First-principles data

SrAg2RuF8 in P2/m by r2SCAN -> electron effective mass along c 22 mₑ
LiBaAlBi2 in I-4m2 by r2SCAN+rVV10 -> in-plane (ab) electron effective mass 0.24 mₑ, electron effective mass along c 0.78 mₑ
C10H13N2O7Re in P-1 by r2SCAN+rVV10 -> effective mass of electrons at an angle of 6° to the crystallographic b axis 6.5 mₑ, effective mass m_n* for electrons 19° away from the a axis 21 mₑ, electron effective mass m_e* at 20° from the (001) normal 31 mₑ
AgBrF5 in P-1 by r2SCAN+rVV10 -> effective mass of electrons in the [101] direction 0.50 mₑ
Ba6N3HCl2 in P-3m1 by r2SCAN+rVV10 -> in-plane (ab) electron effective mass 0.63 mₑ, electron effective mass along c 0.92 mₑ
Zr2ON2 in P1 by r2SCAN -> electron effective mass along an axis tilted 3 degrees from [011] 0.61 mₑ, electron effective mass along an axis tilted 2 degrees from [110] 0.77 mₑ, electron effective mass along an axis tilted 2 degrees from [101] 0.79 mₑ
RbNpWO6 in Imma by r2SCAN -> effective electron mass in the a direction 1.0 mₑ, electron effective mass along c 1.3 mₑ, electron effective mass m_e* along the b direction 2.4 mₑ
BaVO(H2PO4)(PO4)·H2O in P2_1/c by r2SCAN+U -> electron effective mass m_e* along the b direction 14 mₑ